Simulation summary

crystal & space group & theory & remark & result & expt. \\
\hline
orthorhombic MgNi₂Bi₄ & Cmcm, No. 63 & r2SCAN+rVV10 & - & D_calc 9.69 g/cc; E_hull (compound itself excluded from the hull) -26 meV per atom; cohesive energy 3.23 eV atom⁻¹; density of states at the Fermi level 0.41 per eV per atom & - \\
orthorhombic Co₂GeS₄ & Pnma, No. 62 & r2SCAN & the magnetic order is undecided & maximum local magnetic moment 1.43 μB; magnetization 0.20 T; Fermi-level spin polarization magnitude 100 %; lowest energy among non-FM spin configurations, referenced to FM 3 meV per magnetic atom & - \\
monoclinic NiFe₂O₄ & C2/m, No. 12 & r2SCAN+U & - & magnetic moment per atom 0.00 Bohr magnetons per atom & NiFe2O4 (spinel, Fd-3m): saturation moment per atom 0.329 μB (low temperature) \\
monoclinic FeVSiO₅ & C2/c, No. 15 & r2SCAN+U & - & altermagnetic (AM) stabilisation energy ΔE = min(E_non-AM) − min(EAM) 0.0 meV per magnetic atom & - \\
monoclinic Ga₄VO₈ & C2/m, No. 12 & HSE06 & - & theoretical band-gap energy 3.17 eV & - \\
Cu2CoScO5 & C2/m & r2SCAN+U & the magnetic order is undecided & maximum local magnetic moment 2.50 μB; magnetization 0.33 T; Fermi-level spin polarization magnitude 59 %; lowest energy among non-FM spin configurations, referenced to FM 0.0 meV per magnetic atom & - \\
rhombohedral Sr₃Mn₂Sb₂Te₂ & R3̄m, No. 166 & r2SCAN+rVV10 & - & formation energy from the elements -1.27 eV atom⁻¹ & - \\
rhombohedral LiCa₆Ni₃O₁₂ & R3̄, No. 148 & r2SCAN & - & shear elastic modulus 69 GPa; tensile modulus 177 GPa & - \\